Simulation summary

O_i in a-In-Ga-Zn-O (In:Ga:Zn = 1:3:6), at a site where it rests at charge 0 as a peroxide ion, with O bonded to Ga at 1.93 Å, Ga at 1.95 Å, and O bonded to Zn at 1.97 Å, Zn at 2.05 Å, Fermi level at the conduction band minimum, against ½O2 by HSE06 hybrid DFT (remark: a learned potential made the glass; not checked against measurements, and a related check on crystals missed; one site in one model) -> E_f (q = 0) 0.96 eV, E_f (q = -2) -1.46 eV
capture of a free electron by vapor-phase SiH3(OCH2CF3) with dissociation to SiH3⁻ + OCH2CF3 by ωB97M-V//ωB97X-D3(BJ) (remark: not checked against measurements) -> E_th (thermochemical, 0 K) 3.31 eV
amorphous HfO2 film surface with an areal OH density of 6.7/nm², bis(ethylcyclopentadienyl)ruthenium adsorbed on a full inhibitor layer of ethanol (bound by EtOH + OH* → C2H5O* + H2O; 5.9 per nm²), less one molecule per cell,, in-plane cell area 1.19 nm² by ωB97M-V//r²SCAN+rVV10 (remark: not checked against measurements; one patch of a glass that a learned potential made) -> molecular adsorption energy (negative if bound) -1.04 eV
α-cristobalite SiO2(101) (4.9 single silanols nm⁻²) following replacement of 2.5 OH nm⁻² by Cl, 1.63 nm² slab cell by r²SCAN+rVV10 (remark: from a provisional projection) -> initial mean ICOHP of intact Si–O backbonds, surface Si later bonded to 1 added Cl -8.98 eV, post-modification mean ICOHP of surviving back bonds to O at surface Si bonded to 1 added Cl -8.90 eV
C2H5* → CH3CH* + H* on Rh(111) by harmonic transition-state theory on optB88-vdW//rev-vdW-DF2 (remark: the same calculation in rev-vdW-DF2 missed its lab check on barriers) -> log10(k_1/s⁻¹), forward step, T = 200 °C 9.3, log10(k_1/s⁻¹), forward step, T = 300 °C 9.9, log10(k_1/s⁻¹), forward step, T = 400 °C 10.3, lg(k_rev/s⁻¹) at 300 °C, site-normalised, unit coverages 7.5
isolated slab with 6 metal-atom layers built from bulk P42/nmc ZrO2 in the (001) orientation, indexed using lattice constants 3.6 × 3.6 × 5.2 Å, double-sided O adsorption as peroxo species, +2 O per face per lateral cell of 26 Å² by one-shot HSE06 on r²SCAN+rVV10 orbitals and geometries (remark: this method missed its lab check; the k-mesh can miss a band edge) -> average bulk-referenced IP of the two surfaces 9.06 eV
Au (Fm-3m), Bi on Au's site at the top of the slip by 1/6[11-2] on (111) by PBEsol on r²SCAN geometries (remark: not checked against measurements) -> segregation energy at the site closest to the fault plane (negative = bound) -0.175 eV
c-Si, selenium–vacancy pair (SeSi–VSi), charge 0, spin 1, about C3v symmetry, nucleus: Si with 4 Si at 2.35 to 2.37 Å, 2.37 Å from the atom with the most spin, mean of 6 alike by HSE06 hybrid DFT (remark: the ground state is unsure; the isotropic part lacks core polarization) -> eigenvalue of A(²⁹Si) closest to zero -8.56 MHz, intermediate-magnitude principal value of the ²⁹Si hyperfine tensor -9.44 MHz, silicon-29 hyperfine interaction along the principal axis of strongest coupling -16.0 MHz
Mo3Si (Pm-3n), aluminum incorporated on the silicon sublattice (AlSi) by PBEsol + defect scattering theory (remark: not checked against measurements) -> Δρ_0/c in the dilute limit 0.548 μΩ cm per at.%
the gas-phase reaction Al(CH3)3 + SiH3OSiOSiH3 → Al(Si(CH3)(OSiH3)2)(CH3)2, second reactant: a molecular model of a twofold Si, which is a silylene; surface modeled: silica by PW6B95-D3(BJ)//ωB97X-D3(BJ) (remark: not checked against measurements; the new group bends back onto the metal, which a surface may not allow) -> enthalpy of reaction at 298 K -136.2 kJ mol⁻¹
elementary step CH2OH* + * → CH2* + OH* on Ir(111) by RPBE//rev-vdW-DF2 (remark: further bonds break past the saddle) -> transition-state energy relative to the adsorbed reactant 0.70 eV
InGaZnO4 (P2/m), nitrogen interstitial (N_i), Ga and Zn ordered in rows, charge +2, spin 1/2, about Cs symmetry, nucleus: In with 6 O at 2.11 to 2.23 Å, 4.46 Å from the atom with the most spin, mean of 2 alike by DD-PBE0 on HSE06 geometries (remark: the isotropic part lacks core polarization) -> isotropic part of the ¹¹⁵In hyperfine interaction 4.16 MHz, axial component of the ¹¹⁵In hyperfine tensor, (A∥ − a_iso)/2 0.50 MHz
TiN(111) with a full monolayer of O at the next-layer N lattice sites and 1/3 ML H bonded to O, isopropoxodimethylaluminium adsorbed, 0.93 nm² periodic slab, gas held at 10 Pa by transition-state theory on optB88-vdW//r²SCAN+rVV10 (remark: not checked against measurements) -> log10(θ) at adsorption-desorption equilibrium for the intact molecule, 250 °C, reactions ignored -6.9
gas-phase dissociation WF5(OiPr) → WF4(OiPr) + F by ωB97M-V//ωB97X-D3(BJ) (remark: not checked against measurements) -> bond cleavage energy at 0 K 4.86 eV
NaCl (Fm-3m), cleavage on the (210) plane, cut between atomic planes 1.25 Å apart, with Na and Cl outermost on both sides by r²SCAN+rVV10 on r²SCAN geometries (remark: not checked against measurements) -> relaxed cleavage energy (sum over both faces, 1×1 cell) 0.809 J/m2, unrelaxed work of separation (both surfaces combined) 0.873 J/m2, ideal cleavage strength (rigid separation, estimated at the opening where the r2SCAN stress peaks) 4.74 GPa
one W atom on a perfect, vacancy-free 1H-NbS2 ML sheet (freestanding), activated state for permeation through the membrane by rev-vdW-DF2 -> perpendicular distance from the mid-plane of the sheet 0.64 Å, Bader charge on the W atom 1.10 e, Hirshfeld spin population of W, N↑ − N↓ 0.00 μB, total magnetization 0 μB, nearest-neighbor W–S distance 2.22 Å, nearest-neighbor W–Nb distance 2.63 Å
OsSi (Pm-3m), migration of a lattice Os atom into a neighboring V_Os site, hop length 2.94 Å, hop vector (1, 0, 0) in units of the lattice vectors a, b, c by PBEsol + a wind-force scattering model (remark: the same calculation in r2SCAN missed its lab check; the scattering model may not suit this case; its sign is often wrong in transition metals) -> electron-wind coefficient K = Z*_wind ρ for current along the jump (negative for a push along the electron flow) -613 μΩ-cm
B-substituted wurtzite GaN (8.33% cation-site substitution), (0001) film, +3% biaxial strain, one Ga44B4N48 SQS by r²SCAN+rVV10 -> cell volume normalised by the number of cation sites 22.52 Å³, c/a axial ratio 1.559, average internal cell parameter u, in units of c 0.3832, average in-plane stress (positive = tensile, negative = compressive) 12.5 GPa
amorphous Ga-Zn oxide (Ga:Zn = 2:1), O atom (bonded to 2 Ga and 1 Zn; 3.76 Å from the defect) at interstitial H (charge -1; as a hydroxyl; nearest metals Ga at 2.4 Å, Zn at 2.4 Å, Ga at 2.7 Å, Ga at 2.9 Å and Ga at 2.9 Å) by r2SCAN meta-GGA (remark: not checked against measurements; a learned potential made the glass; metals trap two of the electrons, and in HSE06 such forms are almost never as stable as charge +1; includes a lasting rearrangement of the glass; without the cell's charged background, about 0.2 eV higher per unit of positive charge; with the core hole its sign may differ) -> initial-state O 1s core-level binding energy shift relative to the O average in the defect-free film -0.46 eV, defect-induced initial-state shift in the O 1s binding energy of the same atom -0.52 eV
Pca2₁ ZrO2 with 12.5% Al on cation sites and compensating vacancies on 3.12% of O sites, dopants filling adjacent cation planes perpendicular to the b axis in turn, fully relaxed Zr28Al4O62 supercell by GGA-PBEsol (remark: not checked against measurements; the polar phase is strongly distorted) -> unit-cell dimension a 5.207 Å, cell parameter b 5.012 Å, c-axis length 5.056 Å
gaseous P(OH)2 by ωB97M-V//PBE0-D3(BJ) -> spin multiplicity of the lowest-energy spin state 2
amorphous In-Ga-Zn oxide (In:Ga:Zn = 1:3:2), 11 O atoms (those within 4 Å of the defect) at interstitial H (charge -1; as H on metal; nearest metals Ga at 1.6 Å, Zn at 1.8 Å, Ga at 3.0 Å, Ga at 3.3 Å and Zn at 3.4 Å) by r2SCAN meta-GGA (remark: not checked against measurements; a learned potential made the glass; usually not the lowest form at this charge; without the cell's charged background, about 0.2 eV higher per unit of positive charge) -> site-averaged initial-state O 1s CLBE shift relative to the same sites without the defect -0.18 eV
Ag (Fm-3m), gold–vacancy pair moving on the silver sublattice, path: the lowest for long-range travel by r2SCAN meta-GGA (remark: a rival form or path lies close; the same calculation in PBEsol missed its lab check) -> ΔP_min, lowest principal value of the transition-state elastic dipole tensor less the orientational average of the ground-state one (P > 0 for expansion) 0.3 eV, intermediate principal value of the saddle-point elastic dipole tensor relative to the orientation-averaged ground state (positive = expansive) 0.5 eV, max. principal value of the migration dipole tensor, transition state minus orientational average of the ground state (> 0 for expansion) 5.7 eV
Os (P63/mmc) by r²SCAN (VASP) (remark: not checked against measurements) -> resistivity–mean free path product for transport along a, constant-λ approximation 6.56 ×10⁻¹⁶ Ω m², ρ₀λ product along c (constant mean free path approximation) 4.38 ×10⁻¹⁶ Ω m², ρλ averaged over directions at constant λ 5.63 ×10⁻¹⁶ Ω m²